r2SCAN predicts that tetragonal BaMn2As2 (barium manganese arsenide) (space group I4/mmm, No. 139) has an rms displacement of Ba along c at 298 K of 0.121 Å, a 298 K rms displacement ⟨u_⊥c²⟩^(1/2) of barium atoms of 0.114 Å, an rms displacement of Mn along c at 298 K of 0.106 Å, a 298 K rms displacement ⟨u_⊥c²⟩^(1/2) of manganese atoms of 0.091 Å, an rms displacement of As along c at 298 K of 0.096 Å and a 298 K rms displacement ⟨u_⊥c²⟩^(1/2) of arsenic atoms of 0.093 Å.

r2SCAN+U gives rhombohedral perovskite lanthanum orthochromite an rms displacement of La along c at 298 K of 0.073 Å, a 298 K rms displacement ⟨u_⊥c²⟩^(1/2) of lanthanum atoms of 0.069 Å, an rms displacement of Cr along c at 298 K of 0.053 Å, a 298 K rms displacement ⟨u_⊥c²⟩^(1/2) of chromium atoms of 0.052 Å, an rms displacement of O along c at 298 K of 0.095 Å and a 298 K rms displacement ⟨u_⊥c²⟩^(1/2) of oxygen atoms of 0.082 Å.

r2SCAN predicts that CaSeO3 (space group Pnma) has a root-mean-square displacement of calcium atoms along a at 298 K of 0.097 Å, a b-axis RMS displacement of Ca at 298 K of 0.091 Å, an rms displacement of Ca along c at 298 K of 0.092 Å, a root-mean-square displacement of selenium atoms along a at 298 K of 0.083 Å, a b-axis RMS displacement of Se at 298 K of 0.093 Å and an rms displacement of Se along c at 298 K of 0.081 Å.

r2SCAN predicts that monoclinic ThTi2O6 (thorium titanate) (space group C2/c, No. 15) has a root-mean-square displacement of oxygen atoms along a at 298 K of 0.081 Å, a b-axis RMS displacement of O at 298 K of 0.078 Å and an rms displacement of O along c at 298 K of 0.078 Å.

r2SCAN predicts that orthorhombic Cu3InO6 (space group Cmmm, No. 65) has a root-mean-square displacement of copper atoms along a at 298 K of 0.057 Å, a b-axis RMS displacement of Cu at 298 K of 0.058 Å, an rms displacement of Cu along c at 298 K of 0.067 Å, a root-mean-square displacement of indium atoms along a at 298 K of 0.103 Å, a b-axis RMS displacement of In at 298 K of 0.066 Å and an rms displacement of In along c at 298 K of 0.057 Å.

r2SCAN gives β-sodium acid sulfate a root-mean-square displacement of sodium atoms along a at 298 K of 0.136 Å, a b-axis RMS displacement of Na at 298 K of 0.140 Å, an rms displacement of Na along c at 298 K of 0.137 Å, a root-mean-square displacement of hydrogen atoms along a at 298 K of 0.183 Å, a b-axis RMS displacement of H at 298 K of 0.148 Å and an rms displacement of H along c at 298 K of 0.186 Å.

r2SCAN+U predicts that monoclinic Co2F7K3 (space group C2, No. 5) has a root-mean-square displacement of potassium atoms along a at 298 K of 0.110 Å, a b-axis RMS displacement of K at 298 K of 0.128 Å, an rms displacement of K along c at 298 K of 0.128 Å, a root-mean-square displacement of cobalt atoms along a at 298 K of 0.083 Å, a b-axis RMS displacement of Co at 298 K of 0.077 Å and an rms displacement of Co along c at 298 K of 0.077 Å.

r2SCAN gives trigonal CaCrO6Te (space group P-31c, No. 163) an rms displacement of Ca along c at 298 K of 0.076 Å, a 298 K rms displacement ⟨u_⊥c²⟩^(1/2) of calcium atoms of 0.090 Å, an rms displacement of Cr along c at 298 K of 0.081 Å, a 298 K rms displacement ⟨u_⊥c²⟩^(1/2) of chromium atoms of 0.063 Å, an rms displacement of Te along c at 298 K of 0.074 Å and a 298 K rms displacement ⟨u_⊥c²⟩^(1/2) of tellurium atoms of 0.060 Å.

r2SCAN predicts that La3YV4O16 (space group C222) has a root-mean-square displacement of lanthanum atoms along a at 298 K of 0.064 Å, a b-axis RMS displacement of La at 298 K of 0.079 Å, an rms displacement of La along c at 298 K of 0.078 Å, a root-mean-square displacement of yttrium atoms along a at 298 K of 0.073 Å, a b-axis RMS displacement of Y at 298 K of 0.077 Å and an rms displacement of Y along c at 298 K of 0.079 Å.

r2SCAN predicts that DyVO4 (space group I41/amd) has an rms displacement of Dy along c at 298 K of 0.062 Å, a 298 K rms displacement ⟨u_⊥c²⟩^(1/2) of dysprosium atoms of 0.070 Å, an rms displacement of V along c at 298 K of 0.058 Å, a 298 K rms displacement ⟨u_⊥c²⟩^(1/2) of vanadium atoms of 0.069 Å, an rms displacement of O along c at 298 K of 0.085 Å and a 298 K rms displacement ⟨u_⊥c²⟩^(1/2) of oxygen atoms of 0.099 Å.

r2SCAN predicts that rhombohedral B6O18Sr7Zr (space group R-3, No. 148) has an rms displacement of O along c at 298 K of 0.104 Å and a 298 K rms displacement ⟨u_⊥c²⟩^(1/2) of oxygen atoms of 0.112 Å.

r2SCAN gives monoclinic CsS8Sc5 (space group C2/m, No. 12) a root-mean-square displacement of cesium atoms along a at 298 K of 0.211 Å, a b-axis RMS displacement of Cs at 298 K of 0.122 Å, an rms displacement of Cs along c at 298 K of 0.176 Å, a root-mean-square displacement of scandium atoms along a at 298 K of 0.093 Å, a b-axis RMS displacement of Sc at 298 K of 0.086 Å and an rms displacement of Sc along c at 298 K of 0.095 Å.

r2SCAN+rVV10 predicts that 1T-stannic selenide has an rms displacement of Sn along c at 298 K of 0.161 Å, a 298 K rms displacement ⟨u_⊥c²⟩^(1/2) of tin atoms of 0.089 Å, an rms displacement of Se along c at 298 K of 0.139 Å and a 298 K rms displacement ⟨u_⊥c²⟩^(1/2) of selenium atoms of 0.104 Å.

r2SCAN gives monoclinic KMoO5Sb (space group P21/c, No. 14) a root-mean-square displacement of potassium atoms along a at 298 K of 0.128 Å, a b-axis RMS displacement of K at 298 K of 0.146 Å, an rms displacement of K along c at 298 K of 0.153 Å, a root-mean-square displacement of molybdenum atoms along a at 298 K of 0.098 Å, a b-axis RMS displacement of Mo at 298 K of 0.108 Å and an rms displacement of Mo along c at 298 K of 0.119 Å.

r2SCAN+U gives monoclinic As2CoO7Sr (space group P21/c, No. 14) a root-mean-square displacement of strontium atoms along a at 298 K of 0.083 Å, a b-axis RMS displacement of Sr at 298 K of 0.095 Å, an rms displacement of Sr along c at 298 K of 0.096 Å, a root-mean-square displacement of cobalt atoms along a at 298 K of 0.088 Å, a b-axis RMS displacement of Co at 298 K of 0.083 Å and an rms displacement of Co along c at 298 K of 0.083 Å.

r2SCAN predicts that rhombohedral B4BaO12Sc3 (space group R32, No. 155) has an rms displacement of Ba along c at 298 K of 0.095 Å, a 298 K rms displacement ⟨u_⊥c²⟩^(1/2) of barium atoms of 0.088 Å, an rms displacement of Sc along c at 298 K of 0.082 Å, a 298 K rms displacement ⟨u_⊥c²⟩^(1/2) of scandium atoms of 0.073 Å, an rms displacement of B along c at 298 K of 0.087 Å and a 298 K rms displacement ⟨u_⊥c²⟩^(1/2) of boron atoms of 0.072 Å.